Formula; Space group; Theory; Energy of formation [eV per atom]; measured
ordered Zr0.5Ti0.5O2; P2/c; r2SCAN+rVV10; -3.60; ZrTiO4 (Pbcn): formation enthalpy -2024.1 kJ/mol, or -3.4964 eV/atom (298 K)